{"formula": "Li2LaInO4", "sg": "I-42m", "xc": "DFT (r2SCAN)", "enthalpy of formation [eV per atom]": -2.45}
{"formula": "trigonal CaRbSbBr6", "sg": "P312", "xc": "r2SCAN+rVV10", "enthalpy of formation [eV per atom]": -1.50}
{"formula": "cubic AgPdYLa", "sg": "F-43m", "xc": "DFT (r2SCAN)", "enthalpy of formation [eV per atom]": -0.52}
{"formula": "tetragonal CrSrC", "sg": "P4/nmm", "xc": "r2SCAN+rVV10", "enthalpy of formation [eV per atom]": 0.03}
{"formula": "Pb3Se2I2", "sg": "C2/m", "xc": "r2SCAN+rVV10", "enthalpy of formation [eV per atom]": -0.67}
{"formula": "hexagonal SnRhHf", "sg": "P-62c", "xc": "DFT (r2SCAN)", "enthalpy of formation [eV per atom]": -0.77}
{"formula": "ScTi2SnN", "sg": "P4/mmm", "xc": "DFT (r2SCAN)", "enthalpy of formation [eV per atom]": -1.07}
{"formula": "CoNi3Ir2", "sg": "Fddd", "xc": "DFT (r2SCAN)", "enthalpy of formation [eV per atom]": 0.02}